Computed values

With r2SCAN meta-GGA, we obtain for yttrium-site barium (Ba_Y) in orthorhombic LaYO3 [No. 62] (x_Ba = 25%) a total spin moment per cell of 1 μ_B and a largest local magnetic moment (spin contribution) of 0.503 μ_B.
Calculations on scandium-site hafnium (Hf_Sc) in monoclinic wolframite ScNbO4 (1/4 substitution) with DFT (PBEsol) yield a total spin moment per cell of 0.982 μ_B and a largest local magnetic moment (spin contribution) of 0.193 μ_B.
With HSE06 hybrid DFT, we obtain for a neutral vacancy on the tantalum sublattice (V_Ta) in tetragonal SrTaNO2 [No. 99] (supercell size: 30 atoms) (remark: doubtful) a total spin moment per cell of 1 μ_B.
Calculations on oxygen-site nitrogen (N_O) in cubic KLi3Ta4O12 [No. 204] (1/24 substitution) with r2SCAN meta-GGA yield a total spin moment per cell of 1 μ_B and a largest local magnetic moment (spin contribution) of 0.541 μ_B.
Calculations on silicon-site silver (Ag_Si) (site 1 of 2) in 4H-SiC (x_Ag = 2.78%) with DFT (PBEsol) (remark: doubtful: the moment doesn't fit the electron count, so bands are partly filled on this k-mesh) yield a total spin moment per cell of 1.106 μ_B and a largest local magnetic moment (spin contribution) of 0.171 μ_B.
Calculations on a neutral vanadium interstitial in trigonal PbVAsO6 [No. 149] (supercell size: 27 atoms) with LDA+U yield a total spin moment per cell of 5.001 μ_B and a largest local magnetic moment (spin contribution) of 1.845 μ_B.
With PBEsol+D3, we obtain for carbon-site arsenic (As_C) (next to 3 H) in monoclinic H6NC2OCl [No. 11] (1/8 substitution) a total spin moment per cell of 1 μ_B and a largest local magnetic moment (spin contribution) of 0.166 μ_B.
Calculations on silver-site aluminum (Al_Ag) in cubic AgBC4N4 [No. 215] (1/4 substitution) with N12 yield a total spin moment per cell of 1.998 μ_B and a largest local magnetic moment (spin contribution) of 0.138 μ_B.
Calculations on antimony-site silicon (Si_Sb) in orthorhombic K2Li4AsSb [No. 25] (1/4 substitution) with AM05 (remark: doubtful: the moment doesn't fit the electron count, so bands are partly filled on this k-mesh) yield a total spin moment per cell of 0.777 μ_B and a largest local magnetic moment (spin contribution) of 0.127 μ_B.
Calculations on scandium-site manganese (Mn_Sc) (site 2 of 5) in tetragonal Sc12FeAl3 [No. 123] (1/24 substitution) with DFT (PBEsol) (remark: doubtful) yield a total spin moment per cell of 3.944 μ_B.
Calculations on Mn substituting for Cu in Y3CuGeSe7 [P63] (1 in 4) with r2SCAN meta-GGA (remark: doubtful: the moment doesn't fit the electron count, so bands are partly filled on this k-mesh) yield a total spin moment per cell of 4.5 μ_B and a largest local magnetic moment (spin contribution) of 4.322 μ_B.
Calculations on a neutral N interstitial in HfGe2Si3N8 [R-3m] (28-atom cell) with DFT (PBEsol) yield a total spin moment per cell of 0.989 μ_B and a largest local magnetic moment (spin contribution) of 0.180 μ_B.